First-principles data

At the TASK level, oxygen vacancy near the a-Al2O3/a-SiO2 interface (at a depth of 1.2 Å in amorphous Al2O3 from interface 2) (remark: one site in one model; the same calculation in HSE06 missed its lab check) shows a thermodynamic transition level ε(0/-1) relative to the valence band maximum of amorphous Al2O3 of 4.75 eV and a thermodynamic transition level ε(-1/-2) relative to the valence band maximum of amorphous Al2O3 of 4.97 eV.